Computed values

* Co2Al5 (space group P63/mmc), +3% biaxial strain in the (0001) plane: PET-OMAD-S (machine-learned potential) strain energy E_s 18.44 meV atom⁻¹, average of the two in-plane principal stresses (tension taken as positive) 6.883 GPa
* trigonal AuSb₂GaTe₅ (space group P3̄m1), applied [0001]–[11̄00] shear of +1.5%: rVV10 mean nearest-neighbor separation 3.004 Å, shortest bond length from Te to its first coordination sphere 2.916 Å, maximum first-shell Te–neighbour separation r_max 3.238 Å